Computed values

* YGaSi2 [P4/mmm, No. 123]: MACE-MPA-0 (machine-learned potential) Voigt–Reuss–Hill shear modulus 31.75 GPa, E_VRH 84.81 GPa, C11 109.0 GPa, C12 63.80 GPa, C13 72.92 GPa, C33 148.7 GPa
* InGaBP3 [Imm2, No. 44]: PET-MAD-S 1.6 (machine-learned potential) Voigt–Reuss–Hill shear modulus 55.12 GPa, E_VRH 138.5 GPa, isotropic Poisson ratio (VRH) 0.256, calculated Vickers hardness (empirical relation) 8.323 GPa, polycrystalline longitudinal sound velocity 6.269 km/s, polycrystalline transverse sound velocity 3.589 km/s
* Ag2LiAsTe4 [I-4, No. 82]: DFT-PBEsol Voigt–Reuss–Hill shear modulus 6.60 GPa, E_VRH 18.66 GPa, C11 45.22 GPa, C12 34.61 GPa, C13 31.72 GPa, C33 40.42 GPa
* K2PtF4 [P4/mmm]: DFT-PBEsol Voigt–Reuss–Hill shear modulus 12.23 GPa, E_VRH 31.17 GPa, C11 43.67 GPa, C12 13.66 GPa, C13 13.31 GPa
* Bi2Sb4O8Te [P-1, No. 2]: DFT-PBEsol Voigt–Reuss–Hill shear modulus 18.09 GPa, E_VRH 41.66 GPa, isotropic Poisson ratio (VRH) 0.152, polycrystalline longitudinal sound velocity 2.611 km/s, polycrystalline transverse sound velocity 1.673 km/s
* MgScPt [Cmcm, No. 63]: PET-OMat-S (machine-learned potential) Voigt–Reuss–Hill shear modulus 39.29 GPa, E_VRH 103.7 GPa, isotropic Poisson ratio (VRH) 0.320, polycrystalline longitudinal sound velocity 4.377 km/s, polycrystalline transverse sound velocity 2.251 km/s, Debye characteristic temperature from elastic data 281.9 K
* Mg2ScAl3O8 [R-3m, No. 166]: PET-MAD-S 1.6 (machine-learned potential) Voigt–Reuss–Hill shear modulus 96.81 GPa, E_VRH 245.8 GPa, maximum phonon frequency at Γ (simulation cell) 729.6 1/cm, mixing enthalpy with respect to Fd-3m MgAl2O4 and Fd-3m MgSc2O4 36.39 meV per atom, isotropic Poisson ratio (VRH) 0.270, polycrystalline longitudinal sound velocity 9.267 km/s
* TiTaWPt [F-43m, No. 216]: EAM (force field) Voigt–Reuss–Hill shear modulus 60.87 GPa, E_VRH 165.8 GPa, C11 244.9 GPa, C12 178.2 GPa, C44 90.96 GPa, isotropic Poisson ratio (VRH) 0.362
* TaTi2Mo5 [I4/mmm, No. 139]: PET-OMat-S (machine-learned potential) Voigt–Reuss–Hill shear modulus 35.89 GPa, E_VRH 101.6 GPa, C11 291.8 GPa, C12 153.0 GPa, C13 154.2 GPa, C33 298.8 GPa
* PbZn3TeSe2S [Pm, No. 6]: MACE-MPA-0 (machine-learned potential) Voigt–Reuss–Hill shear modulus 11.14 GPa, E_VRH 30.55 GPa, maximum phonon frequency at Γ (simulation cell) 271.1 1/cm, mixing enthalpy with respect to Pm PbZn3TeSe3 and Pm PbZn3TeS3 -7.934 meV per atom, isotropic Poisson ratio (VRH) 0.371, polycrystalline longitudinal sound velocity 3.152 km/s
* Cs2KRbSeS [I212121, No. 24]: PET-MAD-S 1.6+D3(BJ) (machine-learned potential) Voigt–Reuss–Hill shear modulus 5.12 GPa, E_VRH 13.91 GPa, maximum phonon frequency at Γ (simulation cell) 162.0 1/cm, mixing enthalpy with respect to P-4m2 Cs2KRbS2 and P-4m2 Cs2KRbSe2 2.613 meV per atom, isotropic Poisson ratio (VRH) 0.357, polycrystalline longitudinal sound velocity 2.657 km/s
* CrZrAs2 [P-3m1, No. 164]: SevenNet-0 (machine-learned potential) Voigt–Reuss–Hill shear modulus 47.40 GPa, E_VRH 125.2 GPa, C11 145.8 GPa, C12 84.26 GPa, C13 105.1 GPa, C33 192.3 GPa
* Zr2CrAu [Fm-3m, No. 225]: PET-OMat-S (machine-learned potential) Voigt–Reuss–Hill shear modulus 26.99 GPa, E_VRH 73.71 GPa, C11 114.9 GPa, C12 79.40 GPa, C44 35.74 GPa, isotropic Poisson ratio (VRH) 0.365
* In3P2As [Imm2]: PET-MAD-S 1.6 (machine-learned potential) Voigt–Reuss–Hill shear modulus 27.72 GPa, E_VRH 72.29 GPa, isotropic Poisson ratio (VRH) 0.304, calculated Vickers hardness (empirical relation) 4.185 GPa, polycrystalline longitudinal sound velocity 4.434 km/s, polycrystalline transverse sound velocity 2.353 km/s
* MgCd6Se6Te [R3m, No. 160]: PET-OMat-S+D3(BJ) (machine-learned potential) Voigt–Reuss–Hill shear modulus 13.32 GPa, E_VRH 36.56 GPa, C11 69.62 GPa, C12 38.48 GPa, C13 34.40 GPa, C33 74.80 GPa
* SrIn2H2 [P-3m1, No. 164]: PET-OMat-S (machine-learned potential) Voigt–Reuss–Hill shear modulus 22.73 GPa, E_VRH 55.84 GPa, C11 83.09 GPa, C12 37.71 GPa, C13 11.53 GPa, C33 45.44 GPa
* Sn3SiO8 [Immm, No. 71]: rigid-ion Morse (force field) Voigt–Reuss–Hill shear modulus 114.5 GPa, E_VRH 294.0 GPa, isotropic Poisson ratio (VRH) 0.283, polycrystalline longitudinal sound velocity 7.688 km/s, polycrystalline transverse sound velocity 4.227 km/s, Debye characteristic temperature from elastic data 629.7 K
* Y4Al3GaO12 [P-1, No. 2]: MACE-MPA-0+D3(BJ) (machine-learned potential) Voigt–Reuss–Hill shear modulus 108.2 GPa, E_VRH 273.4 GPa, maximum phonon frequency at Γ (simulation cell) 713.8 1/cm, mixing enthalpy with respect to Pnma YGaO3 and Pnma YAlO3 5.828 meV per atom, isotropic Poisson ratio (VRH) 0.264, polycrystalline longitudinal sound velocity 7.821 km/s
* LaTi2Ir3 [P4/mmm, No. 123]: SevenNet-l3i5 (machine-learned potential) Voigt–Reuss–Hill shear modulus 26.71 GPa, E_VRH 76.04 GPa, C11 177.2 GPa, C12 153.8 GPa, C13 145.9 GPa, C33 265.9 GPa
* Ni2AuGa [P4/mmm, No. 123]: SevenNet-0 (machine-learned potential) Voigt–Reuss–Hill shear modulus 33.59 GPa, E_VRH 93.71 GPa, C11 183.2 GPa, C12 117.1 GPa, C13 138.2 GPa, C33 190.9 GPa
* Ba2AsCl [R-3m]: DFT (LDA) Voigt–Reuss–Hill shear modulus 18.40 GPa, E_VRH 46.51 GPa, C11 65.08 GPa, C12 21.41 GPa, C13 24.59 GPa
* Hf2CrN [R-3m, No. 166]: PET-OMat-S (machine-learned potential) Voigt–Reuss–Hill shear modulus 63.73 GPa, E_VRH 162.4 GPa, C11 234.9 GPa, C12 59.32 GPa, C13 53.86 GPa, C33 275.3 GPa
* La2PtPb3 [Imm2]: PET-OMAD-S (machine-learned potential) Voigt–Reuss–Hill shear modulus 11.85 GPa, E_VRH 32.80 GPa, isotropic Poisson ratio (VRH) 0.384, polycrystalline longitudinal sound velocity 2.482 km/s, polycrystalline transverse sound velocity 1.078 km/s, Debye characteristic temperature from elastic data 117.0 K
* AgNaSn2I6 [R3, No. 146]: SevenNet-0 (machine-learned potential) Voigt–Reuss–Hill shear modulus 4.18 GPa, E_VRH 11.11 GPa, C11 15.56 GPa, C12 7.94 GPa, C13 7.85 GPa, C33 18.61 GPa
* InGaPAs [P3m1, No. 156]: DFT (r2SCAN) Voigt–Reuss–Hill shear modulus 39.09 GPa, E_VRH 98.76 GPa, C11 124.9 GPa, C12 46.46 GPa, C13 32.30 GPa
* Ta2Ti2GeSi [P4mm, No. 99]: MACE-MPA-0 (machine-learned potential) Voigt–Reuss–Hill shear modulus 92.39 GPa, E_VRH 236.9 GPa, C11 258.7 GPa, C12 172.6 GPa, C13 106.6 GPa, C33 341.4 GPa
* AuCu2Ag [Pmmm, No. 47]: PET-MAD-S 1.6 (machine-learned potential) Voigt–Reuss–Hill shear modulus 38.01 GPa, E_VRH 103.2 GPa, isotropic Poisson ratio (VRH) 0.358, polycrystalline longitudinal sound velocity 3.735 km/s, polycrystalline transverse sound velocity 1.755 km/s, Debye characteristic temperature from elastic data 241.0 K
* PdAuSn4 [P4/mmm, No. 123]: MACE-MPA-0 (machine-learned potential) Voigt–Reuss–Hill shear modulus 19.15 GPa, E_VRH 52.73 GPa, C11 95.05 GPa, C12 64.44 GPa, C13 53.55 GPa, C33 107.5 GPa
* InGaAlBAs3N [P1, No. 1]: PET-MAD-S 1.6 (machine-learned potential) Voigt–Reuss–Hill shear modulus 53.36 GPa, E_VRH 134.4 GPa, maximum phonon frequency at Γ (simulation cell) 801.4 1/cm, mixing enthalpy with respect to I-4 InGaAlBAs4 and I-4 InGaAlBN4 132.1 meV per atom, isotropic Poisson ratio (VRH) 0.260, polycrystalline longitudinal sound velocity 5.565 km/s
* Sc6AlGaN2 [Fm-3m]: PET-OMat-S (machine-learned potential) Voigt–Reuss–Hill shear modulus 87.60 GPa, E_VRH 207.0 GPa, maximum phonon frequency at Γ (simulation cell) 507.5 1/cm, mixing enthalpy with respect to Pm-3m Sc3GaN and Pm-3m Sc3AlN 0.478 meV per atom, isotropic Poisson ratio (VRH) 0.181, polycrystalline longitudinal sound velocity 7.665 km/s
* TaNb2N3 [R32, No. 155]: DFT-PBEsol Voigt–Reuss–Hill shear modulus 237.4 GPa, E_VRH 579.8 GPa, C11 625.8 GPa, C12 220.6 GPa, C13 152.5 GPa, C33 826.1 GPa
* Be2CdHgS4 [I-4, No. 82]: PET-OMat-S+D3(BJ) (machine-learned potential) Voigt–Reuss–Hill shear modulus 33.50 GPa, E_VRH 87.66 GPa, C11 112.9 GPa, C12 63.74 GPa, C13 62.03 GPa, C33 89.94 GPa